{"compound": "FeNi", "space_group": "R-3m, #166", "method": "LDA", "remark": "doubtful: it includes the strain energy of another functional's geometry", "energy relative to the CsCl type structure [meV/atom]": -122.1}